Simulation summary

PET-MAD-S 1.6 (machine-learned potential) run on Ga₆N₅P (Cm, No. 8), +3% equibiaxial strain in (001) finished: E_strained − E_unstrained = 19.30 meV/atom, mean in-plane stress (negative in compression) = 7.953 GPa
optB88-vdW run on InAgBr₂ (P3̄m1, No. 164), +4.5% equibiaxial strain in (0001) finished: E_strained − E_unstrained = 11.07 meV/atom, mean in-plane stress (negative in compression) = 1.331 GPa
PET-OMAD-S (machine-learned potential) run on WPCl, ultrathin sheet, +1% in-plane biaxial strain finished: E_strained − E_unstrained = 2.170 meV/atom, mean normal membrane stress (tension positive) = 1.205 N/m
PET-OMAD-S (machine-learned potential) run on BiVLi₂O₆ (R3, No. 146), (0001) in-plane biaxial strain of +2%, no out-of-plane cell relaxation finished: E_strained − E_unstrained = 6.954 meV/atom, mean in-plane stress (negative in compression) = 4.936 GPa
vdW-DF2 run on AlCuRu (F4̄3m, No. 216), (111) in-plane biaxial strain of +3%, no out-of-plane cell relaxation finished: E_strained − E_unstrained = 20.65 meV/atom, mean in-plane stress (negative in compression) = 6.289 GPa
PBEsol run on Ga₂In₄P₃As₃ (Cm, No. 8), uniaxially strained by -1.5% along [001] finished: E_strained − E_unstrained = 1.677 meV/atom, longitudinal stress in uniaxial tension (+) or compression (−) = -1.410 GPa
MACE-MPA-0+D3(BJ) (machine-learned potential) run on PtHfSe₄ (P2/m, No. 10), uniaxially strained by +1% along [001] finished: E_strained − E_unstrained = 0.376 meV/atom, longitudinal stress in uniaxial tension (+) or compression (−) = 0.534 GPa
PET-OMat-S (machine-learned potential) run on ordered Hf₀.₇₅Zr₀.₂₅N (C2/m, No. 12), uniaxially strained by -2% along [001] finished: E_strained − E_unstrained = 4.606 meV/atom, longitudinal stress in uniaxial tension (+) or compression (−) = -6.276 GPa